* ScYIr4 (F-43m): PET-MAD-S 1.6 (machine-learned potential) shear modulus (Hill average) 74.86 GPa, Young's modulus (Hill average) 197.5 GPa, elastic constant C11 254.2 GPa, elastic constant C12 146.2 GPa, elastic constant C44 93.16 GPa, Poisson's ratio (Hill average) 0.319
* InAl7As5Bi3 (R3m): PET-OMat-S+D3(BJ) (machine-learned potential) shear modulus (Hill average) 27.97 GPa, Young's modulus (Hill average) 72.02 GPa, elastic constant C11 97.75 GPa, elastic constant C12 36.71 GPa, elastic constant C13 33.13 GPa, elastic constant C33 107.1 GPa
* cadmium mercury zinc telluride (CdHgZn2Te4) (No. 111): PET-OMAD-S (machine-learned potential) shear modulus (Hill average) 17.31 GPa, Young's modulus (Hill average) 45.83 GPa, elastic constant C11 56.90 GPa, elastic constant C12 35.13 GPa, elastic constant C13 37.02 GPa, elastic constant C33 58.55 GPa
* Cu2TlBSe4 (No. 82): PET-OMAD-S (machine-learned potential) shear modulus (Hill average) 27.48 GPa, Young's modulus (Hill average) 72.92 GPa, highest zone-centre vibration of the computed cell 510.2 cm⁻¹, energy of mixing from CuBSe2 and CuTlSe2 in the I-42d structure 34.92 meV/atom, Poisson's ratio (Hill average) 0.327, longitudinal speed of sound in a polycrystal 4.015 km/s
* layered hexagonal MgMoN2, pressure: 12 GPa: DFT-PBEsol shear modulus (Hill average) 224.8 GPa, Young's modulus (Hill average) 544.7 GPa, elastic constant C11 644.9 GPa, elastic constant C12 203.4 GPa, elastic constant C13 134.4 GPa
* B4NP2As (R3m): DFT-PBEsol shear modulus (Hill average) 99.07 GPa, Young's modulus (Hill average) 250.6 GPa, elastic constant C11 288.2 GPa, elastic constant C12 164.6 GPa, elastic constant C13 58.11 GPa, elastic constant C33 462.0 GPa
* hafnium zirconium niobium nitride (HfZr3Nb4N4) (No. 107): MACE-MPA-0 (machine-learned potential) shear modulus (Hill average) 92.98 GPa, Young's modulus (Hill average) 245.5 GPa, elastic constant C11 394.1 GPa, elastic constant C12 140.9 GPa, elastic constant C13 142.8 GPa, elastic constant C33 407.6 GPa
* ScTa3Nb4 (P4/mmm): PET-OMat-S (machine-learned potential) shear modulus (Hill average) 17.85 GPa, Young's modulus (Hill average) 51.41 GPa, elastic constant C11 170.1 GPa, elastic constant C12 138.0 GPa, elastic constant C13 126.2 GPa, elastic constant C33 173.1 GPa
* intermetallic TiPtCu2 (No. 63): EAM (force field) shear modulus (Hill average) 30.99 GPa, Young's modulus (Hill average) 86.48 GPa, Poisson's ratio (Hill average) 0.395, longitudinal speed of sound in a polycrystal 3.976 km/s, transverse speed of sound in a polycrystal 1.654 km/s, elastic Debye temperature 233.6 K
* intermetallic BaMg2Bi2 (No. 139): PET-MAD-S 1.6 (machine-learned potential) shear modulus (Hill average) 15.93 GPa, Young's modulus (Hill average) 40.83 GPa, elastic constant C11 65.82 GPa, elastic constant C12 12.65 GPa, elastic constant C13 16.89 GPa, elastic constant C33 56.24 GPa
* scandium nitride (Sc2N) (No. 186): PET-OMat-S (machine-learned potential) shear modulus (Hill average) 45.76 GPa, Young's modulus (Hill average) 117.7 GPa, elastic constant C11 205.7 GPa, elastic constant C12 58.79 GPa, elastic constant C13 27.74 GPa, elastic constant C33 188.0 GPa
* magnesium mercury zinc selenide (MgHg2Zn3Se6) (No. 156): MACE-MPA-0+D3(BJ) (machine-learned potential) shear modulus (Hill average) 15.98 GPa, Young's modulus (Hill average) 43.64 GPa, elastic constant C11 74.41 GPa, elastic constant C12 45.33 GPa, elastic constant C13 36.80 GPa, elastic constant C33 100.4 GPa
* ordered Ta0.5Nb0.5N (No. 25): PET-MAD-S 1.6 (machine-learned potential) shear modulus (Hill average) 225.2 GPa, Young's modulus (Hill average) 535.3 GPa, Poisson's ratio (Hill average) 0.189, longitudinal speed of sound in a polycrystal 7.124 km/s, transverse speed of sound in a polycrystal 4.414 km/s, elastic Debye temperature 654.7 K
* Au3Cu2Ag (C2/m): EAM (force field) shear modulus (Hill average) 37.17 GPa, Young's modulus (Hill average) 102.9 GPa, highest zone-centre vibration of the computed cell 177.5 cm⁻¹, Poisson's ratio (Hill average) 0.384, longitudinal speed of sound in a polycrystal 3.634 km/s, transverse speed of sound in a polycrystal 1.579 km/s
* Cd6TeS4Se (No. 8): Stillinger-Weber (force field) shear modulus (Hill average) 34.90 GPa, Young's modulus (Hill average) 86.78 GPa, highest zone-centre vibration of the computed cell 373.7 cm⁻¹, energy of mixing from Cd6S5Se and Cd6Te5Se in the P31m structure 11.48 meV/atom, Poisson's ratio (Hill average) 0.243, longitudinal speed of sound in a polycrystal 4.431 km/s
* ordered ZnS0.25Se0.75 (No. 115): DFT-PBEsol shear modulus (Hill average) 29.80 GPa, Young's modulus (Hill average) 78.10 GPa, elastic constant C11 117.2 GPa, elastic constant C12 33.74 GPa, elastic constant C13 55.96 GPa